First-principles data

monoclinic CoO8PbSe2 (C2/m)
functional: r2SCAN+U
computed minimum direct band gap: 3.43 eV
computed Eg^SOC: 3.22 eV

monoclinic C14H12CoF2O6 (P21/c)
functional: r2SCAN+rVV10 shifted to the HSE06 gap
optical absorption edge at 1 μm⁻¹ (direct transitions only): 4.88 eV
computed blueshift of the absorption onset from the bandgap: 0.63 eV
optical absorption edge at 10 μm⁻¹ (direct transitions only): 5.96 eV
α at 589 nm (direct transitions only): 0.00 per μm
photovoltaic efficiency limit of a 0.5 μm film from direct optical transitions: 0.0 %

tetragonal PdPt4Rh4 (I4/mmm)
functional: DFT (r2SCAN)
interband part of Im ε(ω) at a photon energy of 0.5 eV: 172
interband part of Im ε(ω) at a photon energy of 0.75 eV: 112
interband part of Im ε(ω) at a photon energy of 1 eV: 69
interband part of Im ε(ω) at a photon energy of 1.25 eV: 53
interband part of Im ε(ω) at a photon energy of 1.5 eV: 42
interband part of Im ε(ω) at a photon energy of 2 eV: 27

hexagonal In3IrSr2 (P63/mmc)
functional: DFT (r2SCAN)
interband part of Im ε(ω) at a photon energy of 0.5 eV: 44
interband part of Im ε(ω) at a photon energy of 0.75 eV: 26
interband part of Im ε(ω) at a photon energy of 1 eV: 27
interband part of Im ε(ω) at a photon energy of 1.25 eV: 21
interband part of Im ε(ω) at a photon energy of 1.5 eV: 19
interband part of Im ε(ω) at a photon energy of 2 eV: 21

orthorhombic Ba2Zn3 (Cmcm)
functional: DFT (r2SCAN)
reflectivity for light of wavelength 450 nm: 43 %
reflectivity for light of wavelength 550 nm: 65 %
reflectivity for light of wavelength 633 nm: 72 %
reflectivity for light of wavelength 650 nm: 73 %

monoclinic AgGa2Zr2 (C2/m)
functional: DFT (r2SCAN)
mean atomic volume: 18.8 Å³/atom

rhombohedral BrHHfTe (R3m)
functional: r2SCAN+rVV10
average Bader charge of Hf: 1.91 e
average Bader charge of H: -0.59 e
average Bader charge of Te: -0.70 e
average Bader charge of Br: -0.62 e

Mn4Co11Ga5 (R-3m)
functional: DFT (r2SCAN)
Mn 3d partial density of states at the Fermi level per eV per Mn atom: 0.38
Co 3d partial density of states at the Fermi level per eV per Co atom: 0.51
Ga 4s partial density of states at the Fermi level per eV per Ga atom: 0.021
Ga 4p partial density of states at the Fermi level per eV per Ga atom: 0.17

monoclinic AgRhTe4 (P2/m)
functional: r2SCAN+rVV10
minimum Rh–Te interatomic distance: 2.65 Å
minimum Ag–Te interatomic distance: 2.74 Å

KLiAgI3 (P21/m)
functional: r2SCAN+rVV10
Vzz at the K nucleus: -0.182 ×10²¹ V/m²
K-site field-gradient asymmetry parameter: 0.39
absolute value of eQV_zz/h at the potassium nucleus: 0.266 MHz
K NQR frequency ν_NQR (highest line): 0.136 MHz
Vzz at the Li nucleus: -0.037 ×10²¹ V/m²
Li-site field-gradient asymmetry parameter: 0.75

orthorhombic Br3MnTl (Pnma)
functional: r2SCAN+U+rVV10
normalized first moment of the occupied Br 4p projected density of states about the VBM: -2.16 eV

monoclinic HfN6Y3Zr2 (C2/m)
functional: DFT (r2SCAN)
ΔEf: -1.98 eV per atom

orthorhombic GdCo2CmO6 (Pmc21)
functional: r2SCAN+U
electron effective mass: 1.20 m₀

Bi2NiRuO8 (Cmmm)
functional: r2SCAN+U
elastic stiffness C11: 326 GPa
elastic stiffness C12: 6.5 GPa
elastic stiffness C13: 82.3 GPa
elastic stiffness C22: 327 GPa
elastic stiffness C23: 151 GPa
elastic stiffness C33: 338 GPa

tetragonal AuMnNNi2 (P4/mmm)
functional: DFT (r2SCAN)
total magnetic moment per atom: 0.00 μB per atom

rhombohedral Ag2AuF (R3m)
functional: DFT (r2SCAN)
minimum Ag–F interatomic distance: 2.45 Å
minimum Ag–Au interatomic distance: 2.86 Å